Simulation summary

RS-DDH run on orthorhombic As1 Au1 Rb2 (#63), with the lattice vectors of Cs2AuAs finished: theoretical band gap = 1.55 eV
r2SCAN run on cubic Ge1 Mo1 (#221), with the lattice vectors of MoSi finished: average nearest-neighbor distance = 2.624 Å, mean Ge-site bond distance (CN = 8) = 2.624 Å